Simulation summary

| Formula | Symmetry | Case | Method | Remark | Result |
|---|---|---|---|---|---|
| ZB GaAs | - | interstitial iridium atom (Ir(i)), total spin moment of 2 μB in the +1 charge state and 1 μB in the 0 charge state, with a metastable structure in the +1 charge state | HSE06 | the spin is unsure; other motions may carry the capture; such barriers missed their lab check, and real ones can be far lower | ΔE_b for e⁻ capture (Marcus), initial charge state +1 0.45 eV |
| low quartz (SiO2) | - | oxygen-site arsenic (As(O)), total spin moment of 1 μB in the +2 charge state and 0 μB in the +1 charge state, with a metastable structure in the +2 charge state | r²SCAN | the spin is unsure; a lower state was found; from an extrapolated curve; such barriers missed their lab check, and real ones can be far lower | nonradiative hole capture barrier in the Marcus approximation, charge state +1 before capture 0.26 eV |
| beta-Si3N4 | P63/m | silicon-site scandium (Sc(Si)), total spin moment of 1 μB in the 0 charge state and 0 μB in the -1 charge state | DD-r2SCAN | such barriers missed their lab check, and real ones can be far lower | nonradiative hole capture barrier in the Marcus approximation, charge state -1 before capture 0.02 eV |
| wurtzite GaN | - | nitrogen-site germanium (Ge(N)), total spin moment of 0 μB in the +5 charge state and 1 μB in the +4 charge state, with a metastable structure in the +4 charge state | DD-r2SCAN | it has rearranged away from the named sites; the same atoms are lower as another defect; one charge is never the lowest (negative U); an unsure charge correction; the carrier changes its orbital on the way; such barriers missed their lab check, and real ones can be far lower | ΔE_b for e⁻ capture (Marcus), initial charge state +5 0.29 eV; classical thermal barrier for hole capture from the 1D configuration-coordinate model, starting charge state +4 0.02 eV; nonradiative hole capture barrier in the Marcus approximation, charge state +4 before capture 0.02 eV |
| diamond cubic Si | Fd-3m | gold–fluorine complex (Au(Si)–F(i)), total spin moment of 1 μB in the +1 charge state and 2 μB in the 0 charge state | r²SCAN | it has rearranged away from the named sites; the spin is unsure; such barriers missed their lab check, and real ones can be far lower | ΔE_b for e⁻ capture (Marcus), initial charge state +1 0.94 eV |
| monoclinic HfO2 | P21/c | Tc on Hf's site, net spin 2 μB at charge +1 and 3 μB at charge 0 | HISS | the host also self-traps holes; such barriers missed their lab check, and real ones can be far lower | nonradiative hole capture barrier in the Marcus approximation, charge state 0 before capture 0.05 eV |
| C | Fd-3m | Ru on C's site, net spin 1 μB at charge +1 and 0 μB at charge 0 | HISS | such barriers missed their lab check, and real ones can be far lower | nonradiative hole capture barrier in the Marcus approximation, charge state 0 before capture 0.66 eV |
| bixbyite In2O3 | - | indium-site copper (Cu(In)), at the In site with 6 O neighbors (average distance 2.18 Å), spin moment 2 μB in the 0 charge state and 1 μB in the -1 charge state, with the -1 charge state in a metastable structure | DD-r2SCAN | such barriers missed their lab check, and real ones can be far lower | ΔE_b for e⁻ capture (Marcus), initial charge state 0 0.03 eV |
| β-Ga2O3 | C2/m | As on O's site, on the O site with 3 Ga neighbours at a mean 1.87 Å, net spin 0 μB at charge +1 and 1 μB at charge 0, in a metastable form at charge 0 | HSE06 | one charge is never the lowest (negative U); the host also self-traps holes; from an extrapolated curve; such barriers missed their lab check, and real ones can be far lower | nonradiative hole capture barrier in the Marcus approximation, charge state 0 before capture 0.60 eV |
| Si2N2O | Cmc21 | silicon vacancy (V(Si)), total spin moment of 0 μB in the 0 charge state and 1 μB in the -1 charge state, with a metastable structure in the 0 charge state | r²SCAN | a lower electronic state was found; one charge is never the lowest (negative U); the carrier changes its orbital on the way; such barriers missed their lab check, and real ones can be far lower | nonradiative hole capture barrier in the Marcus approximation, charge state -1 before capture 0.01 eV |
| InGaZnO4 | P2/m | oxygen-site phosphorus (P(O)), ordered cations, at the O site with nearest neighbours 3 In + 1 Zn (d_avg = 2.12 Å), spin moment 1 μB in the +4 charge state and 0 μB in the +3 charge state | HISS | it has rearranged away from the named sites; one charge is never the lowest (negative U); an unsure charge correction; one vibration describes it poorly; such barriers missed their lab check, and real ones can be far lower | ΔE_b for e⁻ capture (Marcus), initial charge state +4 0.01 eV; classical thermal barrier for hole capture from the 1D configuration-coordinate model, starting charge state +3 0.43 eV; nonradiative hole capture barrier in the Marcus approximation, charge state +3 before capture 0.30 eV |
| alpha-Al2O3 | R-3c | Rh on Al's site, net spin 2 μB at charge -2 and 1 μB at charge -3 | r²SCAN | one charge is never the lowest (negative U); one vibration describes it poorly; from an extrapolated curve; such barriers missed their lab check, and real ones can be far lower | ΔE_b for e⁻ capture (Marcus), initial charge state -2 0.63 eV; nonradiative hole capture barrier in the Marcus approximation, charge state -3 before capture 2.14 eV |